HSE06 on r2SCAN geometries gives an In atom (bonded to 6 O; 3.67 Å from the defect) at an O vacancy (charge +2; the missing O was bonded to 1 In, 1 Ga and 2 Zn; nearest metals In at 2.4 Å, Zn at 2.4 Å, Ga at 2.6 Å, Zn at 3.0 Å and Zn at 3.2 Å) in amorphous InGaZnO4 (cooled at 270 K/ps) (remark: such values missed their lab check, which had only other elements; a learned potential made the glass) a ¹¹⁵In nuclear quadrupole coupling constant (C_Q) of 102 MHz.